Formula  Space group  System  Functional  Remark  Result
zinc(II) selenide  -  N-vacancy pair (N$_{\mathrm{Se}}$–Va$_{\mathrm{Zn}}$)  r2SCAN meta-GGA  the host may rearrange around N_Se–v_Zn(+1); N_Se–v_Zn can rearrange into a lower defect  ε(2-/+) − E$_v$ 0.30 eV
orthorhombic MnPd$_2$  Pnma, no. 62  (100) surface, terminated by MnPd over Pd  r2SCAN meta-GGA  -  directionally averaged tensile surface stress 1.2 N/m
orthorhombic SrV$_2$O(PO$_4$)$_2$  Pnma, no. 62  (100) surface, terminated by Sr over O, half a layer of O and P, from the bulk band edges  r²SCAN+U  -  electron affinity χ 1.93 eV
orthorhombic Ca$_2$Al$_2$Hf$_2$O$_9$  Pbcn, no. 60  vacant Ca site (Va$_{\mathrm{Ca}}$), growth conditions most conducive to defect formation  r²SCAN with HSE06 band edges  -  formation energy at the VBM for charge state +2 3.34 eV; formation energy at the VBM for charge state -1 5.41 eV; formation energy at the VBM for charge state -2 7.36 eV
Ca$_3$Al$_2$Si$_3$O$_{12}$ garnet  -  vacant Al site (Va$_{\mathrm{Al}}$), growth conditions most conducive to defect formation  r²SCAN with HSE06 band edges  further charges may be stable  defect formation energy E^f for a mid-gap Fermi level 3.17 eV
Sr3As4  Fdd2  -  r²SCAN+rVV10  -  NN As–As separation 2.47 angstrom; nearest-neighbour Sr–As distance 3.14 angstrom
α-quartz germania  P3$_1$21, no. 152  P-vacancy pair (P$_{\mathrm{Ge}}$–Va$_{\mathrm{O}}$)  HSE06 hybrid DFT  P_Ge–v_O(+3) has rearranged away from the named sites; P_Ge–v_O(+3) may not be converged  ε(+/3+) − E$_v$ 2.54 eV; E$_c$ − ε(+/3+) 2.93 eV
YCuS2  P212121  (010) surface, ending in S over S, from the bulk band edges  HSE06 hybrid DFT  -  ionization potential (IP) 6.45 eV
orthorhombic calcium oxalate  Pmna, no. 53  substitutional F on the O site (F$_{\mathrm{O}}$), 4h position, fractional coordinates 0, 0.47, 0.18  r²SCAN with HSE06 band edges  -  full width at half maximum of the emission band at 300 K for hole capture at charge 0 1.01 eV
orthorhombic Y$_4$RhPt$_3$  Pmm2, no. 25  (011) surface, terminated by Pt over Y, Y, Pt and Rh and, on the other side, terminated by Pt over Y, Y and Rh  r2SCAN meta-GGA  -  averaged surface energy E$_{surf}$ 1.52 J/m²; mean direction-averaged surface stress (tensile positive) 0.6 N/m
monoclinic Mg$_2$HgSe$_3$  Cc, no. 9  (101) surface, terminated by Mg$_2$HgSe$_3$ over Mg$_2$HgSe$_3$  r²SCAN+rVV10  -  averaged surface energy E$_{surf}$ 0.52 J/m²; mean direction-averaged surface stress (tensile positive) 0.2 N/m
monoclinic hafnia  P2$_1$/c, no. 14  Lu-N pair (Lu$_{\mathrm{Hf}}$–N$_{\mathrm{O}}$)  r2SCAN meta-GGA  the host may rearrange around Lu_Hf–N_O(+1)  ε(2-/+) − E$_v$ 1.26 eV